r2SCAN ΔSCF on r2SCAN+rVV10 geometries gives an S atom (bonded to O and 2 Cl, and to Rh of the surface) of intact adsorbed SOCl2 on bare Rh(111) (coverage 1.01 per nm²) (remark: at best metastable, as a reacted form is lower) a S 2p3/2 core-level binding energy relative to EF (calibrated against one experimental peak) of 165.34 eV.